reaction MoCp(CO)2(NO)* → MoCp(CO)2* + NO* on Mo(321) precovered with 1.8 (Cp) per nm², supercell area of 1.67 nm² by rev-vdW-DF2 (remark: this method missed its lab check on clean surfaces' barriers; the saddle has no imaginary mode on a rigid slab; the clean surface's value is doubtful) -> ETS(covered) − ETS(clean), both relative to the gas phase 1.13 eV
the reaction HI* → H* + I* on Al/Ir-terminated IrAl(110) precovered with 4.9 I per nm², 1.02 nm² cell by rev-vdW-DF2 (remark: this method missed its lab check on clean surfaces' barriers; the clean surface's value is doubtful) -> ETS(covered) − ETS(clean), both relative to the gas phase 0.20 eV
adsorbed HCOOH → adsorbed COOH + adsorbed H on Ir(111) bearing 2.5 Me-amd ligands per nm², 1.61 nm² cell, Me-amd: N,N'-dimethylacetamidinate by rev-vdW-DF2 (remark: this method missed its lab check on clean surfaces' barriers; it binds differently on the clean surface; the clean surface's cell may differ in width) -> ETS(covered) − ETS(clean), both relative to the gas phase -0.07 eV
adsorbed HCOOH → adsorbed CHOH + adsorbed O on Ru(0001) bearing 3.1 Me-amd ligands per nm², 1.59 nm² cell, Me-amd: N,N'-dimethylacetamidinate by rev-vdW-DF2 (remark: this method missed its lab check on clean surfaces' barriers; it binds differently on the clean surface; the clean surface's cell may differ in width) -> ETS(covered) − ETS(clean), both relative to the gas phase 0.62 eV
the reaction Si3H8* → SiH3SiH2* + SiH3* on Si-terminated TaSi2(10-12) precovered with 7.9 Br per nm², 1.53 nm² cell by RPBE//rev-vdW-DF2 (remark: the layer has a lower arrangement that the search missed; the surface itself rearranges; the layer rearranges into a higher form than its reference, and a lower one may exist; may include a further rebuilding of the surface; only an estimate, as no saddle converged; it binds differently on the clean surface; the clean surface's value is doubtful) -> ETS(covered) − ETS(clean), both relative to the gas phase 3.84 eV
surface reaction RhCl(CO)2(ads) → Rh(CO)2(ads) + Cl(ads) on Al/Rh-terminated RhAl(110) initially covered with C2H5 at 4.0 per nm², supercell area of 1.01 nm² by r²SCAN+rVV10//rev-vdW-DF2 (remark: the same calculation in rev-vdW-DF2 missed its lab check on clean surfaces' barriers; the clean surface's value is doubtful) -> ETS(covered) − ETS(clean), both relative to the gas phase 0.32 eV
SiHCl3* dissociation into SiCl3* and H* on Si-terminated Mo3Si(110) with 8.9 preadsorbed Cl atoms per nm², supercell area of 1.35 nm² by optB88-vdW//rev-vdW-DF2 (remark: the same calculation in rev-vdW-DF2 missed its lab check on clean surfaces' barriers; the layer rearranges into a higher form than its reference, and a lower one may exist; DFT didn't follow the whole path; it binds differently on the clean surface; the clean surface's value is doubtful) -> ETS(covered) − ETS(clean), both relative to the gas phase 2.98 eV
reaction Rh(C2H4)2(acac)* → Rh(C2H4)(acac)* + C2H4* on Rh(211) precovered with 4.5 Si per nm², 1.78 nm² cell, acac: acetylacetonate by rev-vdW-DF2 (remark: this method missed its lab check on clean surfaces' barriers; it binds differently on the clean surface) -> ETS(covered) − ETS(clean), both relative to the gas phase 0.27 eV
the reaction Cu(hfac)(cod)* + H* → Cu(cod)* + Hhfac* on Al-terminated θ-CuAl2(001) precovered with 13.7 H per nm², 1.83 nm² cell, Hhfac: hexafluoroacetylacetone (enol), cod: 1,5-cyclooctadiene, hfac: hexafluoroacetylacetonate by r²SCAN+rVV10//rev-vdW-DF2 (remark: the same calculation in rev-vdW-DF2 missed its lab check on clean surfaces' barriers; the surface itself rearranges; the layer rearranges into a higher form than its reference, and a lower one may exist; may include a further rebuilding of the surface; the clean surface was searched harder than the layer; only an estimate, as no saddle converged; it binds differently on the clean surface; the clean surface's cell may differ in width; the clean surface's value is doubtful) -> ETS(covered) − ETS(clean), both relative to the gas phase 1.49 eV
dissociation of adsorbed Si3H8 into adsorbed SiH3SiH2SiH2 and adsorbed H on the Si-terminated (011) surface of MnP-type RhSi (b < a < c setting) precovered with 8.8 Cl per nm², supercell area of 1.58 nm² by rev-vdW-DF2 (remark: this method missed its lab check on clean surfaces' barriers; the barrier may be too low, as DFT didn't follow the whole path; the clean surface was searched harder than the layer) -> ETS(covered) − ETS(clean), both relative to the gas phase 0.45 eV
the reaction Si2Cl6* → 2 SiCl3* on Si-terminated IrSi(011) (axes b < a < c) precovered with 3.8 PF3 per nm², 1.57 nm² cell by r²SCAN+rVV10//rev-vdW-DF2 (remark: the same calculation in rev-vdW-DF2 missed its lab check on clean surfaces' barriers; only an estimate, as no saddle converged; the clean surface's value is doubtful; it binds differently on the clean surface) -> ETS(covered) − ETS(clean), both relative to the gas phase 1.52 eV
reaction AlI3* → AlI2* + I* on Al/Sc-terminated Al3Sc(111) precovered with 2.5 (MeCp) per nm², supercell area of 2.03 nm² by r²SCAN+rVV10//rev-vdW-DF2 (remark: the same calculation in rev-vdW-DF2 missed its lab check on clean surfaces' barriers; the surface itself rearranges; may include a further rebuilding of the surface; the clean surface's cell may differ in width) -> ETS(covered) − ETS(clean), both relative to the gas phase 0.77 eV
reaction Ni(dmap)2* + H* → Ni(dmap)* + Hdmap* on Ni/Si-terminated NiSi(111) precovered with 2.6 H per nm², 1.54 nm² cell, Hdmap: 1-dimethylamino-2-propanol, dmap: 1-dimethylamino-2-propoxide by r²SCAN+rVV10//rev-vdW-DF2 (remark: the same calculation in rev-vdW-DF2 missed its lab check on clean surfaces' barriers; the barrier may be far too high, as the path may not begin at the reactant's lowest pose; the clean surface's value is doubtful; the barrier may be too low, as DFT didn't follow the whole path; the clean surface was searched harder than the layer; the clean surface's cell may differ in width) -> ETS(covered) − ETS(clean), both relative to the gas phase 0.31 eV
H elimination from adsorbed SiHCl3 to adsorbed SiCl3 on Si-terminated PtSi(011) (lattice axes b < a < c) carrying 6.3 Cl/nm², supercell area of 1.58 nm² by r²SCAN+rVV10//rev-vdW-DF2 (remark: the same calculation in rev-vdW-DF2 missed its lab check on clean surfaces' barriers; the surface itself rearranges; the clean surface was searched harder than the layer) -> ETS(covered) − ETS(clean), both relative to the gas phase 1.25 eV
reaction Al(CH3)3* → Al(CH3)2* + CH3* on Al/Ni-terminated NiAl(110) precovered with 3.0 (EtCp) per nm², supercell area of 1.64 nm² by rev-vdW-DF2 (remark: this method missed its lab check on clean surfaces' barriers; the saddle has no imaginary mode on a rigid slab; the layer rearranges into a higher form than its reference, and a lower one may exist; it binds differently on the clean surface; the clean surface's cell may differ in width) -> ETS(covered) − ETS(clean), both relative to the gas phase 0.88 eV
reaction Co(tmeda)Cl2* → Co(CH3N(CH3)CH2CHN(CH3)CH3)Cl2* + H* on Si-terminated CoSi2(111) precovered with 6.1 I per nm², 1.49 nm² cell, tmeda: tetramethylethylenediamine by optB88-vdW//rev-vdW-DF2 (remark: the same calculation in rev-vdW-DF2 missed its lab check on clean surfaces' barriers; the barrier may be too high, as the path starts above the reactants' lowest state; the layer rearranges into a higher form than its reference, and a lower one may exist; the search may have missed a lower arrangement of the layer; the clean surface was searched harder than the layer; it binds differently on the clean surface; the clean surface's value is doubtful) -> ETS(covered) − ETS(clean), both relative to the gas phase 3.50 eV